GaRhTi$_{2}$ (Cmmm, no. 65) by DFT (r2SCAN) => zz component of the Ga electric-field-gradient tensor in its principal axis system -7.05 ×10²¹ V/m², electric field gradient asymmetry η at the gallium nucleus 0.79, Ga quadrupolar coupling constant C$_{Q}$ (absolute value) 29.1 MHz, Ga NQR frequency ν$_{NQR}$ (highest line) 16.0 MHz